Computed values

Q: What does PBE0-D3(BJ) give for the gas-phase reaction Zr(NH2)(OMe)3 → Zr(OMe)3 + NH2 (remark: not checked against measurements)?
A: The bond dissociation enthalpy, ΔH_298 is 393.6 kJ/mol and the entropy of reaction, ΔS_rxn (T = 298 K, P = 1 bar) is 159 J/(mol K).

Task: estimate the r2SCAN result for polar Pca2₁ HfO2 containing Mg on 3.12% of cation sites together with compensating O-site vacancies on 1.56% of O sites ((001) film, -2% epitaxial strain, one Hf31MgO63 SQS supercell) (remark: not checked against measurements).
Answer: cell parameter a 5.134 Å, b-axis lattice constant 4.927 Å and c lattice parameter 5.134 Å

Task: estimate the rev-vdW-DF2 result for Mo((CH3)3CN)2(CH3NCH2)(N(CH3)2) adsorbed on Mo(110) precovered with 24.0 B per nm² (simulation cell of 1.75 nm² in the surface plane) (remark: the search may have missed a lower arrangement of the layer).
Answer: total net Bader charge summed over the adsorbate atoms -1.46 e, adsorption-induced work function change -1.75 eV and upper end of the adsorbate's harmonic vibrational spectrum 3086 cm-1

Q: What does r2SCAN on r2SCAN+rVV10 geometries give for an Al atom (bonded to 2 C, and to O of the surface) of intact adsorbed AlMe3 on amorphous SiO2 after drying, with 1.4 free OH/nm² and exposed, strained Si centers (areal coverage of 0.69 per square nanometer) (remark: one small patch, and a learned potential made the glass; the surface is metastable, as it has a lower form; partly dissociated, with a bond stretched by over 18%; at best metastable, as a reacted form is lower)?
A: The Al Bader charge (ground state) is 2.32 e, the Bader atomic charge q(Al) in the core-hole final state, hole charge counted is 2.42 e and the screening electrons gained by the adsorbate with the core hole (Bader count, which overstates charge transfer) is 0.17.

Task: estimate the rev-vdW-DF2 result for the band of the bend of SiH bonded to three Si (the higher in wavenumber of 2 such; one mode per cell) at the reacting site after the step Si2H5* → SiH* + SiH4(g) (at two bonded surface atoms (Si-Si2H5 and Si-H)) on H-terminated Si(110) (apart from the reaction site) (lateral cell size 1.3 nm²) (remark: the product may have lower forms).
Answer: harmonic vibrational wavenumber ν̃ 628 cm-1

Q: What does r2SCAN ΔSCF give for the nearest metal to an H on metal at an O vacancy holding one H (charge -1; with two electrons trapped on metals) in a-InGaZnO4 (cooling rate 3 K/ps) (remark: not checked against measurements; a learned potential made the glass; some sites may ionize in a larger cell; most sites are probably less stable than at charge +1)?
A: The 1-standard-deviation spread of the Zn 2p XPS chemical shift over the 7 sites at which that atom is zinc is 0.25 eV.

Q: What does PBEsol ΔSCF on r2SCAN+rVV10 geometries give for a surface Ti atom (bonded to 5 N, and to C of the adsorbate; 0.1 Å below the adsorbate-free surface's top heavy atom; one of 2 alike) beside intact adsorbed benzaldehyde on clean TiN(100) surface (areal coverage of 0.86 per square nanometer) (remark: its lab check passed, but had no case like this)?
A: The Ti 2p3/2 CLS relative to the substrate component is 0.11 eV.

Q: What does ωB97M-V//ωB97X-D3(BJ) give for gaseous InHI (name: hydridoiodoindium)?
A: The E(cation//cation) − E(cation//neutral) is -0.99 eV and the ΔE_relax (anion, neutral geometry → anion geometry) is -0.58 eV.